DFT results

MACE-MPA-0 (machine-learned potential) predicts that GaCd2LiSe2S2 [No. 42] has a GH of 16.72 GPa, a Young's modulus (Voigt–Reuss–Hill average) of 44.00 GPa, a highest Gamma-point phonon wavenumber of the calculated cell of 315.7 cm^-1, an alloy formation enthalpy from the I-42m parent compounds LiCd2GaS4 and LiCd2GaSe4 of 5.383 meV per atom, an isotropic Poisson ratio (VRH) of 0.316 and an aggregate compressional wave velocity VP of 3.799 km s⁻¹.

PET-OMat-S (machine-learned potential) gives Al2Ga3P4Sb [No. 44] a GH of 40.43 GPa, a Young's modulus (Voigt–Reuss–Hill average) of 101.5 GPa, an isotropic Poisson ratio (VRH) of 0.255, a HV (empirical estimate) of 6.106 GPa, an aggregate compressional wave velocity VP of 5.726 km s⁻¹ and a polycrystalline transverse sound velocity of 3.283 km s⁻¹.

PET-OMat-S (machine-learned potential) gives Al2Ni3PdHf2 [No. 156] a GH of 60.15 GPa, a Young's modulus (Voigt–Reuss–Hill average) of 159.2 GPa, a stiffness matrix element C11 of 235.6 GPa, a stiffness matrix element C12 of 115.6 GPa, a stiffness matrix element C13 of 100.8 GPa and a stiffness matrix element C33 of 244.0 GPa.

MACE-MPA-0 (machine-learned potential) predicts that Ca3MgS2O2 [Cmmm] has a GH of 53.11 GPa, a Young's modulus (Voigt–Reuss–Hill average) of 129.4 GPa, a highest Gamma-point phonon wavenumber of the calculated cell of 461.2 cm^-1, an isotropic Poisson ratio (VRH) of 0.218, an aggregate compressional wave velocity VP of 7.336 km s⁻¹ and a polycrystalline transverse sound velocity of 4.404 km s⁻¹.

PET-OMAD-S (machine-learned potential) gives InPtPdCa2 [No. 5] a GH of 26.80 GPa, a Young's modulus (Voigt–Reuss–Hill average) of 71.14 GPa, a highest Gamma-point phonon wavenumber of the calculated cell of 208.2 cm^-1, an alloy formation enthalpy from the C2/c parent compounds Ca2Pt2In and Ca2Pd2In of -1.608 meV per atom, an isotropic Poisson ratio (VRH) of 0.327 and an aggregate compressional wave velocity VP of 3.747 km s⁻¹.

PET-MAD-S 1.6+D3(BJ) (machine-learned potential) predicts that Lu2YFr3S6 [No. 12] has a GH of 25.93 GPa, a Young's modulus (Voigt–Reuss–Hill average) of 65.18 GPa, a highest Gamma-point phonon wavenumber of the calculated cell of 271.8 cm^-1, an alloy formation enthalpy from the R-3m parent compounds FrLuS2 and FrYS2 of 0.097 meV per atom, an isotropic Poisson ratio (VRH) of 0.257 and an aggregate compressional wave velocity VP of 3.555 km s⁻¹.

PBEsol predicts that AgCa2 [No. 189] has a GH of 13.14 GPa, a Young's modulus (Voigt–Reuss–Hill average) of 34.81 GPa, a stiffness matrix element C11 of 47.86 GPa, a stiffness matrix element C12 of 23.32 GPa, a stiffness matrix element C13 of 28.69 GPa and a stiffness matrix element C33 of 40.60 GPa.

PET-MAD-S 1.6 (machine-learned potential) gives MoTa8 [No. 139] a GH of 48.86 GPa, a Young's modulus (Voigt–Reuss–Hill average) of 131.8 GPa, a stiffness matrix element C11 of 195.2 GPa, a stiffness matrix element C12 of 119.8 GPa, a stiffness matrix element C13 of 119.3 GPa and a stiffness matrix element C33 of 201.9 GPa.

PBEsol gives lanthanum sulfide [No. 167] a GH of 17.01 GPa, a Young's modulus (Voigt–Reuss–Hill average) of 46.47 GPa, a stiffness matrix element C11 of 99.34 GPa, a stiffness matrix element C12 of 65.84 GPa, a stiffness matrix element C13 of 43.18 GPa and a stiffness matrix element C33 of 57.12 GPa.

SevenNet-0 (machine-learned potential) gives MoVB2 [No. 26] a GH of 88.04 GPa, a Young's modulus (Voigt–Reuss–Hill average) of 239.6 GPa, a highest Gamma-point phonon wavenumber of the calculated cell of 645.0 cm^-1, an alloy formation enthalpy from the Pnma parent compounds VB and MoB of 30.68 meV per atom, an isotropic Poisson ratio (VRH) of 0.361 and an aggregate compressional wave velocity VP of 7.531 km s⁻¹.

PET-OMat-S+D3(BJ) (machine-learned potential) predicts that AgPt2Se3 [No. 164] has a GH of 25.48 GPa, a Young's modulus (Voigt–Reuss–Hill average) of 68.65 GPa, a stiffness matrix element C11 of 127.4 GPa, a stiffness matrix element C12 of 60.16 GPa, a stiffness matrix element C13 of 58.09 GPa and a stiffness matrix element C33 of 83.86 GPa.

PET-OMat-S (machine-learned potential) gives ZnCo6Ti5 [No. 71] a GH of 66.17 GPa, a Young's modulus (Voigt–Reuss–Hill average) of 173.5 GPa, an isotropic Poisson ratio (VRH) of 0.311, an aggregate compressional wave velocity VP of 5.855 km s⁻¹, a polycrystalline transverse sound velocity of 3.066 km s⁻¹ and a ΘD (elastic) of 434.9 K.

MACE-MPA-0 (machine-learned potential) gives Ga2SiS [I-42d] a GH of 27.23 GPa, a Young's modulus (Voigt–Reuss–Hill average) of 71.40 GPa, a stiffness matrix element C11 of 100.2 GPa, a stiffness matrix element C12 of 52.75 GPa, a stiffness matrix element C13 of 46.87 GPa and a stiffness matrix element C33 of 79.24 GPa.

PBEsol predicts that SrRh2O6 [P-31m] (remark: doubtful) has a GH of 37.35 GPa, a Young's modulus (Voigt–Reuss–Hill average) of 99.20 GPa, a stiffness matrix element C11 of 212.6 GPa, a stiffness matrix element C12 of 129.1 GPa, a stiffness matrix element C13 of 57.59 GPa and a stiffness matrix element C33 of 87.25 GPa.

PET-OMat-S (machine-learned potential) predicts that CaPd4Ga6 [P-6m2] has a GH of 16.73 GPa, a Young's modulus (Voigt–Reuss–Hill average) of 47.36 GPa, a stiffness matrix element C11 of 110.3 GPa, a stiffness matrix element C12 of 84.94 GPa, a stiffness matrix element C13 of 87.25 GPa and a stiffness matrix element C33 of 102.9 GPa.

EAM (force field) predicts that Ni4PtPd4Co4 [No. 87] has a GH of 51.79 GPa, a Young's modulus (Voigt–Reuss–Hill average) of 141.6 GPa, a stiffness matrix element C11 of 222.1 GPa, a stiffness matrix element C12 of 147.9 GPa, a stiffness matrix element C13 of 162.2 GPa and a stiffness matrix element C33 of 214.3 GPa.

MACE-MPA-0 (machine-learned potential) gives AlTa2Ti2C3 [No. 156] a GH of 137.5 GPa, a Young's modulus (Voigt–Reuss–Hill average) of 337.1 GPa, a stiffness matrix element C11 of 431.3 GPa, a stiffness matrix element C12 of 132.1 GPa, a stiffness matrix element C13 of 111.5 GPa and a stiffness matrix element C33 of 303.5 GPa.

MACE-MPA-0 (machine-learned potential) gives VTaNa2Se4 [No. 187] a GH of 34.30 GPa, a Young's modulus (Voigt–Reuss–Hill average) of 84.96 GPa, a stiffness matrix element C11 of 110.9 GPa, a stiffness matrix element C12 of 39.79 GPa, a stiffness matrix element C13 of 22.30 GPa and a stiffness matrix element C33 of 99.88 GPa.

PET-OMAD-S (machine-learned potential) predicts that WLaO4 [No. 15] has a GH of 31.28 GPa, a Young's modulus (Voigt–Reuss–Hill average) of 86.31 GPa, a highest Gamma-point phonon wavenumber of the calculated cell of 764.3 cm^-1, an isotropic Poisson ratio (VRH) of 0.380, an aggregate compressional wave velocity VP of 4.544 km s⁻¹ and a polycrystalline transverse sound velocity of 2.001 km s⁻¹.

MACE-MPA-0 (machine-learned potential) predicts that GaY2Ge2 [No. 12] has a GH of 40.73 GPa, a Young's modulus (Voigt–Reuss–Hill average) of 102.0 GPa, an isotropic Poisson ratio (VRH) of 0.252, an aggregate compressional wave velocity VP of 4.546 km s⁻¹, a polycrystalline transverse sound velocity of 2.619 km s⁻¹ and a ΘD (elastic) of 309.1 K.

PET-MAD-S 1.6 (machine-learned potential) predicts that RaCd2P2 [I4/mmm] has a GH of 20.63 GPa, a Young's modulus (Voigt–Reuss–Hill average) of 53.84 GPa, a stiffness matrix element C11 of 98.74 GPa, a stiffness matrix element C12 of 25.23 GPa, a stiffness matrix element C13 of 23.27 GPa and a stiffness matrix element C33 of 75.72 GPa.

PET-OMat-S (machine-learned potential) predicts that CaTi2InGa3 [Fmm2] has a GH of 40.96 GPa, a Young's modulus (Voigt–Reuss–Hill average) of 102.9 GPa, a highest Gamma-point phonon wavenumber of the calculated cell of 261.1 cm^-1, an alloy formation enthalpy from the I4/mmm parent compounds CaTi2Ga4 and CaTi2In4 of 18.80 meV per atom, an isotropic Poisson ratio (VRH) of 0.256 and an aggregate compressional wave velocity VP of 4.686 km s⁻¹.

PET-OMat-S+D3(BJ) (machine-learned potential) gives CoSc4Sb [No. 15] a GH of 27.53 GPa, a Young's modulus (Voigt–Reuss–Hill average) of 72.83 GPa, an isotropic Poisson ratio (VRH) of 0.323, an aggregate compressional wave velocity VP of 4.677 km s⁻¹, a polycrystalline transverse sound velocity of 2.392 km s⁻¹ and a ΘD (elastic) of 290.4 K.

PET-OMAD-S+D3(BJ) (machine-learned potential) gives ZnCd5Be2S4Te4 [Cm] a GH of 19.58 GPa, a Young's modulus (Voigt–Reuss–Hill average) of 52.87 GPa, a highest Gamma-point phonon wavenumber of the calculated cell of 549.1 cm^-1, an alloy formation enthalpy from the Pm parent compounds Cd3BeS2Te2 and Zn3BeS2Te2 of -8.546 meV per atom, an isotropic Poisson ratio (VRH) of 0.350 and an aggregate compressional wave velocity VP of 3.958 km s⁻¹.